We ran DD-RSH-CAM on a Sr substitutional on In in zinc-blende indium phosphide (No. 216) and found that its nearest-neighbor Sr-P distance (charge state +1) is 2.87 angstrom, its off-centre displacement of the Sr atom at charge +1 is 1.13 angstrom, its nearest-neighbor Sr-P distance (charge state -1) is 2.76 angstrom and its off-centre displacement of the Sr atom at charge -1 is 0.24 angstrom.